DFT results

1. ordered Sn0.5GeSi1.5N4 in C2, biaxially strained by -1% in the (001) plane: SevenNet-l3i5 (machine-learned potential) energy relative to the unstrained cell 2.866 meV/atom, mean in-plane stress, positive in tension -4.089 GPa
2. NiPt2Fe in P4/mmm, +1% uniaxial deformation along [001]: SevenNet-0 (machine-learned potential) energy relative to the unstrained cell 0.429 meV/atom, uniaxial stress, positive in tension 1.058 GPa
3. MgCaTe2 in P3m1, biaxially strained by +1.2% in the (0001) plane: DFT-PBEsol energy relative to the unstrained cell 0.997 meV/atom, mean in-plane stress, positive in tension 0.343 GPa
4. ordered Si0.5Ge0.5 in R3m, biaxially strained by +1% in the (0001) plane: Tersoff (force field) energy relative to the unstrained cell 2.614 meV/atom, mean in-plane stress, positive in tension 1.940 GPa
5. spinel Sn3N4 in Fd-3m, +3.6% shear strain between [110] and [001]: PET-OMat-S (machine-learned potential) energy relative to the unstrained cell 6.941 meV/atom, shear stress 4.594 GPa
6. matlockite (PbFCl), -3% uniaxial deformation along [001]: DFT-PBEsol energy relative to the unstrained cell 2.357 meV/atom, uniaxial stress, positive in tension -1.289 GPa
7. ordered ZnSe0.5Te0.5 in R3m, +3% uniaxial deformation along [0001]: Stillinger-Weber (force field) energy relative to the unstrained cell 6.694 meV/atom, uniaxial stress, positive in tension 2.796 GPa
8. Hg2Pt in P4/mmm, +3% axial strain along [110] at fixed cross-section: vdW-DF2 (remark: doubtful) energy relative to the unstrained cell 6.489 meV/atom
9. NbTiCN in R3m, [1-100]–[0001] shear strain: +2.25%: MACE-MPA-0 (machine-learned potential) energy relative to the unstrained cell 2.775 meV/atom, shear stress 3.830 GPa
10. ZnMgPI, nanosheet, in-plane uniaxial ε = +3%, ⊥ shortest lattice translation: MACE-MPA-0+D3(BJ) (machine-learned potential) energy relative to the unstrained cell 3.623 meV/atom, uniaxial stress, positive in tension 1.154 N/m
11. TaNbAsP in Imm2, -2.4% biaxial strain in the (100) plane: DFT-PBEsol energy relative to the unstrained cell 19.77 meV/atom, mean in-plane stress, positive in tension -8.081 GPa
12. Ti2GaAl in Pmmm, +1% biaxial strain in the (001) plane: PET-OMAD-S (machine-learned potential) energy relative to the unstrained cell 1.865 meV/atom, mean in-plane stress, positive in tension 1.944 GPa
13. wurtzite BN, biaxially strained by +1.2% in the (0001) plane: DFT-PBE energy relative to the unstrained cell 4.840 meV/atom, mean in-plane stress, positive in tension 11.93 GPa
14. Ni2PdRuGe4 in Pm, biaxially strained by +1.5% in the (001) plane: MACE-MPA-0 (machine-learned potential) energy relative to the unstrained cell 3.466 meV/atom, mean in-plane stress, positive in tension 2.452 GPa
15. ordered Sn0.5Ge0.5O2 in P2_1/c, biaxially strained by +0.8% in the (001) plane: DFT-PBEsol energy relative to the unstrained cell 1.660 meV/atom, mean in-plane stress, positive in tension 3.381 GPa
16. InTlAsBr in Fmmm, biaxially strained by +2% in the (100) plane: r2SCAN+rVV10 (remark: doubtful: it includes the strain energy of another functional's geometry) energy relative to the unstrained cell -2.989 meV/atom